With r²SCAN-L, we obtain for Ca$_{2}$I$_{3}$Br (space group P$\bar{3}$m1, trigonal) a hole mass (harmonic mean over directions) of 0.793 m_e.
With HSE06, we obtain for CaSn$_{2}$Te$_{3}$ (calcium tin telluride) (space group P$\bar{3}$m1, trigonal) (+2% biaxial strain in the (0001) plane) a strain normal to the (0001) plane of -1.890 %.
Calculations on Ba$_{3}$ScCa$_{2}$O$_{9}$ (barium scandium calcium oxide) (space group P$\bar{3}$m1, trigonal) with PBEsol yield a calculated band gap of 0.00 eV.
Calculations on TiNb$_{2}$AlC$_{2}$ (titanium niobium aluminum carbide) (space group P6$_{3}$/mmc, hexagonal) (on the lattice of TiMo2AlC2) with HSE06 yield a bulk modulus of 293 GPa.